Computed values

| Compound | Space group | Case | Method | Calculated direct gap Eg,dir [eV] |
|---|---|---|---|---|
| ordered Mg0.5Cd0.5Te | R3m | (11-20) facet, thickness t = 4.6 Å | mBEEF | 2.774 |